- AgBi₃S₆ (P1̄, No. 2), [010] axis strained uniaxially by +1.6%: DFT-PBEsol strain-induced change in total energy 1.252 meV per atom, σ (uniaxial, tension positive) 1.069 GPa
- FeB (Cmcm), +2.4% biaxial strain in the (001) plane, other dimensions held: MACE-MPA-0 (machine-learned potential) strain-induced change in total energy 13.96 meV per atom, mean in-plane stress σ_∥ (positive = tensile) 11.48 GPa